DFT (r2SCAN) gives the tetragonal YNiAl5 (113) surface (P4/mmm, tetragonal) (ISPIN = 1) a work function of 3.95 eV.
RPBE predicts that B20 CoSi (P2_13, cubic) has an adsorption energy of N by RPBE of 0.39 eV.
hybrid DFT (HSE06) predicts that orthorhombic K2PdF5 (Cmcm, orthorhombic) has a calculated band gap of 2.96 eV.
DFT (r2SCAN) predicts that the orthorhombic ordered Hg0.25Zn0.75Se (010) surface (Pmn2_1, orthorhombic) (alternative slab cut) has a surface energy of 0.34 J/m².
DFT (r2SCAN) gives triclinic Ca12ThTi11(BO3)24 (P-1, triclinic) a density of 3.46 g/cm³, an energy above competing phases of 15 meV/atom and a cohesive energy of 6.66 eV/atom.
DFT (r2SCAN) gives tetragonal CsWBr6 (I-4m2, tetragonal) a volume of 38.9 Å³ per atom.
hybrid DFT (HSE06) gives hexagonal BeSe (P6_3/mmc, hexagonal) a calculated least direct gap of 3.27 eV. Experiment gives BeSe (zincblende, F-43m) a smallest direct gap of 5.5 eV (direct gap at zone centre).
DD-r2SCANH with spin-orbit coupling predicts that monoclinic LiLuW2O8 (P2/c, monoclinic) has an excess of the least direct gap over the band gap by DD-r2SCANH of 0.12 eV.